Simulation summary

At the r2SCAN meta-GGA level, V_O near the HfO2/Si(001) interface (1.1 Å into the amorphous HfO2 from interface 1, the upper (001) face of Si against HfO2, total charge +2, reaction: H in the O vacancy + H on a nearby anion → the vacancy + H2) (remark: one path at one site in one model; the H2 is bound to the site; the end is hardly a minimum; not checked against measurements) shows a back-reaction barrier, E_b,rev of 0.00 eV and an E_FS − E_IS of 2.70 eV.
At the BEEF-vdW on rev-vdW-DF2 geometries level, an ordered monolayer of the alcohol C4H10O (R-OH → RO* + H*, R = butyl, H* on a surface anion) on bare (-111)-oriented monoclinic ZrO2 surface (4.51 molecules per nm², 2 per cell) (remark: this kind of calculation missed its lab check; such changes were mostly too negative; protons moved, so the layer isn't quite the equation's product) shows a WF shift vs. uncoated substrate (flat-band vacuum-level step) of -1.39 eV.
According to r²SCAN ΔSCF on r²SCAN+rVV10 geometries, a surface O atom (bonded to 2 Hf, and to Zr of the adsorbate; 0.6 Å below the adsorbate-free surface's top heavy atom) beside the adsorbed product of the step O-H* + O-Zr(OH)3* → (O)2Zr(OH)2* + H2O (earlier: ZrCl4 binds at O-H and loses Cl as HCl, then H2O replaces the grafted group's Cl with OH, releasing HCl (three times)) on surface-hydroxylated m-HfO2(-111) (2.3 OH_t and 2.3 OH_br per nm²) (coverage 0.76 per nm²) (remark: its lab check passed, but had no case like this; the product may have lower forms) has an O 1s core-level binding energy (CLBE, from the surface's pre-adsorption vacuum level, aligned to one measured peak) of 535.47 eV, an O 1s binding energy shift relative to the substrate peak of 0.27 eV, an initial-state contribution to the O 1s core-level shift relative to the substrate peak of 0.06 eV and a final-state term of ΔE_B(O 1s) relative to the substrate peak of 0.21 eV.
According to r2SCAN meta-GGA, an O atom (bonded to 1 In, 1 Ga and 1 Zn; 3.88 Å from the defect) at an O vacancy (charge +2; the missing O was bonded to 1 In, 2 Ga and 1 Zn; nearest metals In at 1.9 Å, Ga at 2.2 Å, Zn at 2.2 Å, Ga at 2.3 Å and Zn at 2.9 Å) in amorphous In-Ga-Zn oxide (In:Ga:Zn = 2:1:1) (remark: not checked against measurements; a learned potential made the glass; without the cell's charged background, about 0.2 eV higher per unit of positive charge; with the core hole its sign may differ) has an initial-state oxygen 1s core-electron binding energy minus its mean value in the film without defects of 0.17 eV and a defect-induced initial-state shift in the O 1s binding energy of the same atom of 0.23 eV.